Formula; System; Theory; Remark; Result
bare W(110); "reaction Hf(NMe2)4 → C8H23HfN4* + H* (by C-H scission; Hf(NMe2)4 = tetrakis(dimethylamido)hafnium) at a full inhibitor layer of (diethylamino)trimethylsilane (bound by SiMe3(NEt2) → SiC7H18N* + ½ H2; 2.0 per nm²), 1.48 nm² cell"; r²SCAN+rVV10; "an unconfirmed saddle; the inhibitors move aside, over an unknown barrier"; "reacting C···H separation at the transition state 1.60 Å; reacting H···W separation at the transition state 2.08 Å; reacting C···W separation at the transition state 2.35 Å"
Ru (0001), bare; "reaction Hf(NMe2)4 → C8H23HfN4* + H* (by C-H scission; Hf(NMe2)4 = tetrakis(dimethylamido)hafnium) at a full inhibitor layer of butanal (bound by butanal → C4H7O* + ½ H2; 3.8 per nm²), less one molecule per cell,, 1.57 nm² cell"; r²SCAN+rVV10; -; "reacting C···H separation at the transition state 1.61 Å; reacting H···Ru separation at the transition state 1.70 Å; reacting C···Ru separation at the transition state 2.35 Å"
Mo (110), bare; "reaction Mo(NMe2)4 → C8H23MoN4* + H* (by C-H scission; Mo(NMe2)4 = tetrakis(dimethylamido)molybdenum) at a full inhibitor layer of (dimethylamino)trimethylsilane (bound by SiMe3(NMe2) → SiC5H14N* + ½ H2; 2.0 per nm²), 1.54 nm² cell"; r²SCAN+rVV10; -; "reacting C···H separation at the transition state 1.74 Å; reacting H···Mo separation at the transition state 1.93 Å; reacting C···Mo separation at the transition state 2.66 Å"
Cu (111), bare; "reaction HfCp(NMe2)3 → C11H22HfN3* + H* (by C-H scission; HfCp(NMe2)3 = (cyclopentadienyl)tris(dimethylamido)hafnium) at a full inhibitor layer of 3-hexyne (bound by hexyne → C6H9* + ½ H2; 2.7 per nm²), 1.48 nm² cell"; r²SCAN+rVV10; "an unconfirmed saddle; the inhibitors move aside, over an unknown barrier"; "reacting C···H separation at the transition state 2.12 Å; reacting H···Cu separation at the transition state 1.70 Å; reacting C···Cu separation at the transition state 3.05 Å"
Co (0001), bare; "reaction Ru(EtCp)2 → C14H17Ru* + H* (by C-H scission; Ru(EtCp)2 = bis(ethylcyclopentadienyl)ruthenium) at a full inhibitor layer of acetylacetone (enol) (bound by Hacac → C5H7O2* + ½ H2; 2.7 per nm²), 1.47 nm² cell"; r²SCAN+rVV10; the inhibitors move aside, over an unknown barrier; "reacting C···H separation at the transition state 1.75 Å; reacting H···Co separation at the transition state 1.57 Å; reacting C···Co separation at the transition state 2.27 Å"
bare TiN(100); "reaction Ru(EtCp)2 → C14H17Ru* + H* (by C-H scission, on the surface's metal atoms; Ru(EtCp)2 = bis(ethylcyclopentadienyl)ruthenium) at a full inhibitor layer of 1,3-dimethylimidazol-2-ylidene (bound by IMe → C5H7N2* + ½ H2; 3.4 per nm²), less one molecule per cell,, 1.78 nm² cell"; r²SCAN+rVV10; an unconfirmed saddle; "reacting C···H separation at the transition state 1.49 Å; reacting H···Ti separation at the transition state 2.50 Å; reacting C···Ti separation at the transition state 2.48 Å"
Pt (111), bare; "reaction Ru(tmm)(CO)3 → C7H5O3Ru* + H* (by C-H scission; Ru(tmm)(CO)3 = tricarbonyl(trimethylenemethane)ruthenium) at a full inhibitor layer of trimethoxy(propyl)silane (bound by Si(nPr)(OMe)3 → SiC6H15O3* + ½ H2; 1.8 per nm²), 1.67 nm² cell"; r²SCAN+rVV10; an unconfirmed saddle; "reacting C···H separation at the transition state 1.72 Å; reacting H···Pt separation at the transition state 2.36 Å; reacting C···Pt separation at the transition state 1.97 Å"
bare C54-TiSi2(001); "reaction Hf(NMe2)4 → C8H23HfN4* + H* (by C-H scission; Hf(NMe2)4 = tetrakis(dimethylamido)hafnium) at a full inhibitor layer of aniline (bound by aniline → C6H6N* + H*; 4.5 per nm²), 1.57 nm² cell"; r²SCAN+rVV10; "the inhibitors move aside, over an unknown barrier; the slab has a lower form"; "reacting C···H separation at the transition state 1.85 Å; reacting H···Ti separation at the transition state 1.89 Å; reacting C···Si separation at the transition state 4.10 Å"